DFT results

Q: What does GGA-PBE give for ZrTiSi4 (space group P21/m)?
A: The a is 7.242 Å, the lattice constant b is 3.628 Å and the unit-cell edge length c is 7.355 Å.

Q: What does GGA-PBEsol give for ordered Ga0.5Al0.5Bi (space group P3m1, trigonal)?
A: The a is 4.472 Å, the unit-cell edge length c is 7.357 Å, the density is 6.707 g/cm³, the average nearest-neighbor distance ⟨dNN⟩ is 2.742 Å and the minimum nearest-neighbour distance is 2.742 Å.